{"compound": "Mo(110)/amorphous Al2O3/Mo(110) with an excess of 6.2 O atoms nm⁻²", "system": "O atom (bonded to 3 Al at 1.76 to 2.03 Å; 2.7 Å from the defect's centre; 5.3 Å into the amorphous Al2O3 from the electrode's outer plane) at interstitial O (3.5 Å into the amorphous Al2O3 from the electrode's outer plane) in a stack", "method": "LAK ΔSCF on r²SCAN geometries", "remark": "atoms' shifts narrowly missed their lab check; one small model of the interface; the stack has a lower, rebuilt form; includes a wider rearrangement of the stack; the shift's zero is unsure by a few tenths of an eV", "core-level O 1s binding-energy shift (relative to the mean line 3 to 5.5 Å from the metal in the amorphous Al2O3 without the defect) [eV]": -0.32}
{"compound": "Mo(110), with half a layer of O in threefold hollows (2×1)", "system": "C atom (bonded to H and 2 C; one of 4 alike) of intact adsorbed benzotriazole, coverage 0.89 per nm²", "method": "r²SCAN on r²SCAN+rVV10 geometries", "Bader charge of C (ground state) [e]": 0.11, "Bader charge of C (with the core hole, counting its charge) [e]": -1.24, "adsorbate's gain of Bader electrons with the core hole (which overstates the charge transfer)": 0.85, "range of the initial-state C 1s shifts over the like atoms (highest less lowest) [eV]": 0.26}
{"compound": "O-vacancy defect near the interface of an amorphous Al2O3 film on amorphous InGa3Zn2O8", "system": "6.7 Å into the amorphous InGa3Zn2O8 from interface 2, total charge +1, reaction: H in the O vacancy → the vacancy + H on a nearby anion", "method": "HISS", "remark": "one path at one site in one model; the products have a lower arrangement; not checked against measurements", "reaction energy (final less initial state) [eV]": -0.19}
{"compound": "gaseous NHCl⁺", "system": "triplet, cation of: chlorohydridonitrogen", "method": "B2GP-PLYP-D3(BJ)//ωB97X-D3(BJ)", "remark": "the singlet is spin-contaminated, so the true gap may differ much; a ground state's spin is unsure", "electronic energy of the singlet relative to the triplet [eV]": 0.09}
{"compound": "amorphous Al2O3 with 7.2 OH per nm², carrying the product of O-H* + Mo(NMe2)4 → O-Mo(NMe2)3* + HNMe2", "system": "reaction Mo(NMe2)3* + H2 → MoH(NMe2)2* + HNMe2, 1.11 nm² cell", "method": "optB88-vdW//r²SCAN+rVV10", "remark": "not checked against measurements; a spin crossing wasn't calculated; a structure isn't fully relaxed; its electronic state is in doubt; one patch of a glass that a learned potential made; the path was followed in a higher electronic state; the precursor's own reaction is doubtful; the slab has a lower form", "activation barrier (from the adsorbed state) [eV]": 0.62}
{"compound": "CH3Br on the Si-terminated (10-12) surface of TaSi2", "method": "detailed balance with unit sticking on rev-vdW-DF2", "remark": "this method missed its lab check on binding energies", "log10 of the desorption rate constant in s⁻¹ (200 °C)": 11.1, "log10 of the desorption rate constant in s⁻¹ (300 °C)": 11.7, "log10 of the desorption rate constant in s⁻¹ (400 °C)": 12.2}
{"compound": "GaNi2Mg3", "space_group": "Fd-3m", "system": "r2SCAN lattice parameters and atomic positions", "method": "LAK", "ballistic conductance per area (across the (001) plane) [×10¹⁵ S/m²]": 0.492, "ballistic conductance per area (across the (110) plane) [×10¹⁵ S/m²]": 0.515, "ballistic conductance per area (across the (111) plane) [×10¹⁵ S/m²]": 0.491}
{"compound": "amorphous SiO2 with a surface OH density of 4.1 nm⁻²", "system": "band of the Si-C stretch of CH3 bonded to Si (mixed with the skeletal bend at Si bonded to C, two N and O; one mode per cell) at the reacting site after the step O-H* + SiMe2(NMe2)2 → O-SiMe(NMe2)2* + CH4, cell covering 1.5 square nanometres", "method": "rev-vdW-DF2", "remark": "such values missed their lab check in r2SCAN+rVV10; one small patch, and a learned potential made the glass; the product may have lower forms", "harmonic wavenumber [cm-1]": 748}
{"compound": "SiC", "space_group": "P63mc", "system": "nitrogen on the carbon sublattice at the C core of a basal 90° Shockley partial, 4H polytype, Burgers vector 1/3⟨1-100⟩, line along ⟨11-20⟩, glide plane (0001), core structure: glide set, with the double-period reconstruction, one defect per 12.3 Å of line", "method": "r²SCAN", "distance from N to its nearest atom (at the core, charge +1) [Å]": 1.82, "Löwdin charge of N (at the core, charge +1) [e]": -0.89, "distance of its best site from the core's centre (charge +1) [Å]": 3.2, "excess Voronoi volume of its best site in the clean core (charge +1) [%]": -7.0}
{"compound": "WSi2", "space_group": "I4/mmm", "system": "diffusion of interstitial Co", "method": "r²SCAN", "remark": "not checked against measurements; may not be converged with the cell's size", "solution energy at the highest saddle (against bulk Co) [eV]": 6.29}
{"compound": "otherwise H-covered Si(001)-2×1 with unrebonded SB steps", "system": "reaction Si2H5* + H* → SiH2* + SiH4(g) (elimination from an adsorbed fragment; the group's SiH3 leaves with the other site's H) at two neighbouring atoms of a step's edge (Si-Si2H5 and Si-H), 4.73 nm² cell", "method": "RPBE//r²SCAN+rVV10", "remark": "not checked against measurements; includes a rearrangement after desorption", "desorption energy of the gaseous product [eV]": -1.61}
{"compound": "substrate-free HfO2 film with a thickness of 8 cation layers, cut parallel to the (110) plane of the polar Pca21 crystal", "system": "polar c axis, 2 O replaced with F (2 F per O) on each face of a 36 Å² surface cell", "method": "one-shot HSE06 on r²SCAN+rVV10 orbitals and geometries", "remark": "not checked against measurements", "surface energy (mean of both faces, relative to the crystal and free HF and H2O at 0 K) [J/m2]": -0.5, "energy relative to the bulk monoclinic (P21/c) phase and free HF and H2O at 0 K [meV per cation]": -72.1, "energy of the crystal that it was cut from relative to the bulk monoclinic (P21/c) phase [meV per cation]": 71.9, "energy change from the bare film (per O replaced by 2 F, taking up HF and giving off H2O, negative if favorable) [eV]": -2.480, "change in ionisation energy from the bare film (from the bulk band edge, mean of both faces) [eV]": 3.49}
{"compound": "Ru(C6H6)(chd) adsorbed on Ru/Si-terminated CsCl-type RuSi(110)", "system": "chd: 1,3-cyclohexadiene", "method": "rev-vdW-DF2", "remark": "this method missed its lab check", "adsorption energy (negative if bound) [eV]": -0.84, "formation energy (against Ru(s), CH4(g) and H2(g)) [eV]": 12.92}
{"compound": "AlRu", "space_group": "Pm-3m", "system": "(110) slab, bulk cleaved between layers separated by 2.11 Å, 16.9 Å slab with Ru and Al in each outermost layer, after relaxation in the 1×1 cell, Ru lying 2.11 Å inward of the outermost atom", "method": "r²SCAN", "remark": "r2SCAN probably overstates the clean faces' magnetism", "outward displacement from the bulk site [Å]": -0.01, "lateral displacement from the bulk site [Å]": 0.00, "Bader charge [e]": -1.98, "shortest Ru-Al distance [Å]": 2.565, "atomic magnetic moment [μB]": 0.10}
{"compound": "a free-standing (101) film of 8 cation layers cut from polar orthorhombic (Pca21) Hf0.5Zr0.5O2", "system": "polar axis c, Hf and Zr in alternate planes, with 1 × (O replaced by NH) on each face per 37 Å² cell", "method": "r²SCAN+rVV10", "remark": "not checked against measurements", "energy of the crystal that it was cut from relative to the bulk monoclinic (P21/c) phase [meV per cation]": 38.7}
{"compound": "perovskite-structured CaZrO3", "system": "coherently strained (111) film, biaxial ε_∥ = 0%, P21/c symmetry, referred to pseudocubic axes with c ≥ b ≥ a", "method": "PBEsol on r²SCAN+rVV10 geometries", "remark": "not checked against measurements", "mean Born effective charge of O along a [e]": -2.70, "mean Born effective charge of O along b [e]": -2.76, "mean Born effective charge of O along c [e]": -2.76}
{"compound": "AlN glass", "system": "one Kr atom, at the migration bottleneck of one model cell, inside a ring containing 6 Al and 6 N, centre 1.61 Å from the nearest atom of the guest-free glass, minimum guest–host distance 2.47 Å (Kr–Al)", "method": "rev-vdW-DF2 on r²SCAN+rVV10 geometries", "remark": "not checked against measurements; a learned potential made the glass; bonds of the glass change; a lower path may be missing", "barrier to permeation (highest point of the easiest path through the glass, relative to the free gas) [eV]": 9.20, "barrier to diffusion (highest point of the easiest path through the glass, relative to the lowest site) [eV]": 6.09}
{"compound": "bare TiN(100)", "system": "reaction Mo(PhEt)2 → C16H19Mo* + H* (by C-H scission, on the surface's metal atoms; Mo(PhEt)2 = bis(ethylbenzene)molybdenum) at a full inhibitor layer of pyridine (bound by pyridine → C5H4N* + ½ H2; 4.5 per nm²), less one molecule per cell,, 1.78 nm² cell", "method": "r²SCAN+rVV10", "remark": "not checked against measurements; an unconfirmed saddle", "activation barrier (from the adsorbed state) [eV]": 2.14}
{"compound": "zinc blende Al0.75Sc0.25N doped with 8.33% La on the cation sites", "system": "no applied stress, one SQS realization with cell contents Al32Sc12La4N48", "method": "GGA-PBEsol", "remark": "not checked against measurements", "energy relative to the wurtzite phase [meV per formula unit]": 97.9}
{"compound": "AlH(CH3)2Cl* + TaCl4* -> Al(CH3)2Cl* + TaHCl4* on Al-terminated Al3Ta (110)", "method": "optB88-vdW//rev-vdW-DF2", "remark": "the same calculation in rev-vdW-DF2 missed its lab check; the program warned about an electronic state; the barrier may be too low, as DFT didn't follow the whole path; a much lower path may exist", "activation barrier from the separately adsorbed reactants [eV]": 1.49}
{"compound": "the reaction SiF3I* → SiF3* + I* on Si-terminated IrSi(011) (axes b < a < c)", "method": "harmonic transition-state theory on optB88-vdW//rev-vdW-DF2", "remark": "the same calculation in rev-vdW-DF2 missed its lab check on barriers", "log10 of the forward rate constant in s⁻¹ (200 °C)": 7.5, "log10 of the forward rate constant in s⁻¹ (300 °C)": 8.3, "log10 of the forward rate constant in s⁻¹ (400 °C)": 8.9, "log10 of the backward rate constant in s⁻¹ (300 °C, per site at unit coverages)": -5.5, "log10 of the reaction probability per collision from the gas (300 °C)": -3.8}
{"compound": "SiCl2CH3* → CH3* + SiCl2* on Ni/Si-terminated NiSi(111)", "method": "rev-vdW-DF2", "remark": "not checked against measurements", "reaction energy (each species adsorbed separately) [eV]": -0.43}
{"compound": "van der Waals heterostructure of monolayer ZrS2 on polar monolayer Ga2Se3 (α-In2Se3 structure)", "system": "1×1 on 1×1 cells, the polar layer strained to fit", "method": "r²SCAN+rVV10", "remark": "not checked against measurements", "biaxial strain of the α-In2Se3-type Ga2Se3 layer [%]": -2.64, "biaxial strain of the ZrS2 layer [%]": 0.00}
{"compound": "monoclinic (P21/c) HfO2 with La on 6.25% of the cation sites, Y on 6.25% of the cation sites and compensating vacancies on 3.12% of the O sites", "system": "stress-free, one quasi-random Hf28La2Y2O62 cell", "method": "HSE", "mean static permittivity (at fixed strain)": 18.2, "lowest principal static permittivity (at fixed strain)": 15.9, "middle principal static permittivity (at fixed strain)": 18.8, "highest principal static permittivity (at fixed strain)": 19.9}
{"compound": "Al2Pt", "space_group": "Fm-3m", "system": "fluorite structure, (001)[100] shear, other stress components relaxed", "method": "RPBE", "remark": "not checked against measurements; in r2SCAN an instability sets in before the peak", "engineering shear strain at the peak stress [%]": 9.6}
{"compound": "a free-standing (001) film of 4 cation layers cut from non-polar orthorhombic (Pbcn) ZrO2", "system": "indexed on a 5.0 × 5.6 × 5.2 Å cell, bare", "method": "one-shot HSE06 on r²SCAN+rVV10 orbitals and geometries", "remark": "not checked against measurements; the Pbcn crystal isn't quite a minimum; the film left that phase as it relaxed, and what it became depends on the search", "excess energy per surface area (mean of both faces, relative to the crystal) [J/m²]": 1.307, "energy relative to the bulk monoclinic (P21/c) phase [meV per cation]": 684.4}
{"compound": "amorphous SiOCN with 11% H (modelled as Si40O40N18C10H14)", "system": "reaction Si-O + H2 → Si-H + H-O of one molecule with one Si-O bond, at one 1.63 Å bond picked as typical, with the attacked Si bonded to 2 O, 1 N and 1 C, and the leaving O to 2 Si at an angle of 126° to the bond", "method": "transition-state theory on r²SCAN+rVV10", "remark": "not checked against measurements; the glass is a bond-switching model; may be several orders of magnitude too high; the attacked bond doesn't fully break; no tunnelling or back reaction", "log10 of the rate constant in s⁻¹ (once the molecule is beside the bond, 25 °C)": -38.0, "log10 of the rate per bond in s⁻¹ (in equilibrium with the gas at 1 bar, 25 °C)": -41.4}
{"compound": "non-crystalline InGaZnO4 formed by cooling at 270 kelvin per picosecond", "system": "O atom (bonded to 1 In and 2 Ga; 3.28 Å from the defect) at an O vacancy (charge 0; the missing O was bonded to 2 In, 1 Ga and 1 Zn; nearest metals Ga at 1.6 Å, In at 1.9 Å, Zn at 2.0 Å, In at 2.3 Å and In at 3.6 Å)", "method": "r²SCAN", "remark": "such values missed their lab check; a learned potential made the glass", "quadrupole coupling C_Q of ¹⁷O [MHz]": 4.25, "field-gradient asymmetry η": 0.74}
{"compound": "O vacancy close to the interface between Al2O3 and the cation-terminated (001) surface of In0.5Ga0.5As", "system": "3.3 Å into the amorphous Al2O3 from interface 2, the lower cation-terminated (001) face of In0.5Ga0.5As against Al2O3, at a site bonded to 3 Al", "method": "HSE", "remark": "one site in one model", "net spin moment (charge state +1) [μB]": 1, "shortest distance across the vacancy, Al-Al (charge state +1) [Å]": 2.82, "largest Hirshfeld spin of one atom, on Al (charge state +1) [μB]": 0.28}
{"compound": "bare W(110)", "system": "O atom (bonded to C; one of 3 alike) of intact adsorbed Mo(CO)6, coverage 0.88 per nm²", "method": "PBEsol ΔSCF on r²SCAN+rVV10 geometries", "remark": "its lab check passed, but had no case like this; at best metastable, as a reacted form is lower; a charge-transfer final state, so the main line may lie higher", "core-level O 1s binding energy (from the Fermi level, calibrated to one measured line) [eV]": 532.82}
{"compound": "a-Si3N4 with 4.3 NH2/nm² and 4.3 NH/nm²", "system": "reaction N-H* + Ru(EtCp)2 → N-Ru(EtCp)* + EtCpH (Ru(EtCp)2 = bis(ethylcyclopentadienyl)ruthenium) at a full inhibitor layer of pivalic acid (bound by tBuCOOH + NH2* → C5H9O2* + NH3; 3.4 per nm²), less one molecule per cell,, 1.16 nm² supercell, gas pressure 10 Pa", "method": "transition-state theory on optB88-vdW//r²SCAN+rVV10", "remark": "not checked against measurements; a higher saddle may lie on the way; its edge-sharing tetrahedra may be unusually reactive; one patch of a glass that a learned potential made; the slab has a lower form; with estimated vibrations", "Arrhenius activation energy of the reaction from the adsorbed state (250 °C) [eV]": 3.97, "log10 of the rate constant of the reaction from the adsorbed state in s⁻¹ (250 °C)": -25.4, "log10 of the reverse rate constant in s⁻¹ (250 °C)": 8.3, "log10 of the reaction probability per collision (250 °C)": -34.0}
{"compound": "the reaction CCHC* → CHC* + C* on Ru(0001)", "method": "harmonic transition-state theory on r²SCAN+rVV10//rev-vdW-DF2", "remark": "the same calculation in rev-vdW-DF2 missed its lab check on barriers", "log10 of the forward rate constant in s⁻¹ (200 °C)": 4.7, "log10 of the forward rate constant in s⁻¹ (300 °C)": 6.3, "log10 of the forward rate constant in s⁻¹ (400 °C)": 7.4, "log10 of the backward rate constant in s⁻¹ (300 °C, per site at unit coverages)": 1.4}